Compound; Case; Method; Remark; Result
O dangling bond (backed by two Hf) with Cl in place of the O near the interface of amorphous HfO2 on monolayer MoS2; 1.2 Å deep in a-HfO2, measured from interface 1; HISS; "one site in one model; not checked against measurements"; passivation reaction energy (negative if exothermic) exchanging atoms with Cl2 molecules and O2 molecules (Fermi level at mid-gap of monolayer MoS2) -0.27 eV
O dangling bond (backed by one Hf) with Cl in place of the O near the interface of amorphous HfO2 on monolayer WS2; 2.0 Å deep in a-HfO2, measured from interface 1; r2SCAN+rVV10; "one site in one model; not checked against measurements"; passivation reaction energy (negative if exothermic) exchanging atoms with Cl2 molecules and O2 molecules (Fermi level at mid-gap of monolayer WS2) -0.64 eV